Computed values

Within LDA + Kubo-Greenwood on PBEsol geometries, disorder due to antisite defects in Al2Ti (Cmmm) (direction-averaged, atomic motion neglected, long-range order 0.74, ordered limit 1, random limit 0) (remark: not checked against measurements; run without spin, though such a defect may be magnetic) is found to have a ρ_res of 145 uOhm cm.